HSEsol+SOC run on yttrium zirconium phosphide (Y2ZrP3) (I4/mmm), (100)-oriented surface, 7.7 Å thick film finished: computed band gap = 0.0 eV
DFT-HSE06 run on copper zinc gallium telluride (CuZn2GaTe4) (I-42m), As atom occupying a Te lattice site, 1 in every 20 substituted (remark: doubtful) finished: substitutional energy = 1.3 eV
DFT-PBEsol run on intermetallic Pt2Ni3(110) slab (I4/mmm), 7.6 Å thick film (remark: doubtful) finished: magnetic moment per atom = 0.5 Bohr magnetons per atom
DFT-PBEsol run on intermetallic Y2RhNiAl, (100)-oriented film, film thickness ~8 Å, plane indexed on the ordered lattice, Ga replacing the outermost Al atoms finished: computed band gap = 0.0 eV
DFT-HSE06 run on Fr3OI (P63/mmc) finished: computed direct band gap = 2.354 eV
HISS run on intermetallic Ni2Ga2Al, (11-20)-oriented film, film thickness ~8 Å, plane indexed on the ordered lattice, Sn replacing the outermost Al atoms finished: computed band gap = 0.0 eV
vdW-DF2 run on CoPtNi3Cu2Al7 (Amm2) (remark: doubtful: it includes the strain energy of another functional's geometry) finished: E_mix (ref. Co2Ni3Cu2Al7 and Pt2Ni3Cu2Al7, both Amm2) = 3.698 meV per atom
r2SCAN+D3(BJ) run on ordered Sb2Se1.5Te1.5 (Cm), 2D slab, thickness 1 layer finished: cleavage energy E_cl = 0.3 J/m2
MACE-MPA-0 (machine-learned potential) run on intermetallic PtPd3Au2 (P4/mmm) finished: bulk elastic modulus = 158 GPa
DFT-HSE06 run on Sc2Au4ZnGa (R-3m), (11-20) surface, 9.2 Å film finished: electronic density of states near the Fermi level (within about 0.2 eV) = 0.468 states/eV per atom
DFT-HSE06 run on lanthanum iron oxide (LaFeO3) (Pnma), As atom occupying an O lattice site (5-fold site), 1 in every 24 substituted finished: M_tot per cell = 31 μ_B, maximum spin magnetic moment on a single atom = 4.117 μ_B
DFT-PBEsol run on fergusonite LaNbO4, Fe atom occupying a Nb lattice site, 1 in every 4 substituted (remark: doubtful: the cells may differ in a second way, such as a distortion that only some of them made, so their differences needn't come from the stated change) finished: substitutional energy = 6.8 eV
DFT-r2SCAN run on intermetallic TiW2Mn(110) slab (F-43m), 6.5 Å thick film (remark: doubtful) finished: electronic density of states near the Fermi level (within about 0.2 eV) = 1.033 states/eV per atom, spin polarisation near the Fermi level = -12.25 %, maximum spin magnetic moment on a single atom = 3.561 μ_B
DFT-HSE06 run on iron aluminum germanide (FeAlGe) (P42/mmc), Co atom occupying a Fe lattice site, 1 in every 8 substituted finished: substitutional energy = -1.1 eV
DFT-r2SCAN run on strontium palladium telluride (SrPdTe) (P63/mmc), neutral vacancy on the Pd sublattice, 24-site supercell, all Δμ = 0 relative to the elemental phases finished: formation energy = 0.0 eV
r2SCAN+SOC run on intermetallic CaAg3In(100) slab (I4mm), 4.1 Å thick film finished: E_vac − E_F = 3.5 eV
DFT-r2SCAN run on magnesium indium phosphide (MgIn2P2) (P63/mmc), Si atom occupying a P lattice site, 1 in every 16 substituted finished: electronic density of states near the Fermi level (within about 0.4 eV) = 0.122 states/eV per atom
HSE06+D3(BJ) run on tantalum tin sulfide (TaSnS4) (C2/m), 2D slab, 2 monolayers finished: computed band gap = 0.0 eV
MACE-MPA-0 (machine-learned potential) run on Ba2SrCa (P4/mmm), Y substituting for Sr, 1 in 8 finished: substitutional energy = 0.6 eV
DFT-HSE06 run on indium manganese fluoride (InMnF3) (Ama2) (remark: not the ground state) finished: maximum spin magnetic moment on a single atom = 4.321 μ_B
HISS run on Pt2B (P63/mmc), Fe substituting for Pt, 1 in 16 finished: electronic density of states near the Fermi level (within about 0.4 eV) = 0.354 states/eV per atom, spin polarisation near the Fermi level = -5.89 %, M_tot per cell = 3.79 μ_B, maximum spin magnetic moment on a single atom = 3.043 μ_B
DFT-HSE06 run on MgZn6Se5Te2 (R3m), Fe atom occupying a Zn lattice site (site 2 of 6), 1 in every 18 substituted finished: computed widest DOS gap near the Fermi level E_F = 1.087 eV, computed energy separation between the highest filled and lowest empty states = 1.087 eV, M_tot per cell = 4 μ_B, maximum spin magnetic moment on a single atom = 3.570 μ_B
DFT-r2SCAN run on Pt4AgZn5 (P4/mmm) finished: cell parameter a = 2.856 Å, length of lattice vector c = 17.73 Å, volumetric mass density = 13.96 g/cm^3, ⟨d_NN⟩ = 2.663 Å, minimum distance between any two atoms = 2.633 Å
r2SCAN+SOC run on intermetallic ScHf4Zn5(110) slab (P4/mmm), 9.2 Å thick film finished: electronic density of states near the Fermi level (within about 0.2 eV) = 0.800 states/eV per atom
HISS run on Au12Ge (Im-3), (001) surface, 7.7 Å film finished: electronic density of states near the Fermi level (within about 0.2 eV) = 0.288 states/eV per atom
DFT-r2SCAN run on Sc3PtGa2Al3 (P-62m), Mn substituting for Sc, 1 in 9 finished: substitutional energy = 1.8 eV
r2SCAN+D3(BJ) run on SnPt2STe4Se (Cm) finished: volumetric mass density = 8.101 g/cm^3, ⟨d_NN⟩ = 2.594 Å, cell parameter a = 20.34 Å, b-axis lattice constant = 3.944 Å, length of lattice vector c = 5.777 Å, interaxial angle β in the conventional cell = 90.65 deg
LAK run on cesium magnesium arsenide (CsMg4As3) (P4/mmm), neutral vacancy on the As sublattice (8-fold site), 32-site supercell, all Δμ = 0 relative to the elemental phases (remark: doubtful: it includes the strain energy of another functional's geometry) finished: formation energy = 3.9 eV
DFT-PBEsol run on ordered SrSe0.8Te0.2(100) slab (I4/m), 14.9 Å thick film finished: electron affinity = 2.6 eV
optB88-vdW run on intermetallic HfTiFeIr (F-43m), neutral antisite Hf on the Ir sublattice, 32-site supercell, all Δμ = 0 relative to the elemental phases (remark: doubtful: it includes the strain energy of another functional's geometry) finished: formation energy = 3.4 eV
DFT-r2SCAN run on HgGa2Se3Te (P1), neutral vacancy on the Ga sublattice (site 2 of 2), 35-site supercell, all Δμ = 0 relative to the elemental phases finished: formation energy = 3.1 eV
DFT-r2SCAN run on intermetallic MgSc2In (P4/mmm), Cd atom occupying an In lattice site, 1 in every 8 substituted finished: cell parameter a = 4.595 Å, length of lattice vector c = 4.247 Å, mean dopant–neighbour distance over the 12 closest atoms = 3.159 Å, relative change in mean atomic volume = -0.108 %